First-principles data

With transition-state theory on optB88-vdW//r²SCAN+rVV10 (no better than guessing on published processes), we obtain for the initial uptake of Hf(NO3)4 with no inhibitor on bare TiN(100) versus amorphous SiO2 with 4.1 OH per nm² (precursor at 10 Pa) (remark: r2SCAN+rVV10 missed its lab check on sticking probabilities; first steps on ideal surfaces, not a film's selectivity; one patch of a glass that a learned potential made; the slab has a lower form; this approach missed its lab check on selectivity; uptake on TiN(100) may be too high) a log₁₀ of the uptake-rate ratio of TiN(100) to SiO2 at 250 °C of 2.4 and a log₁₀ of the uptake-rate ratio of TiN(100) to SiO2 at 350 °C of 3.0.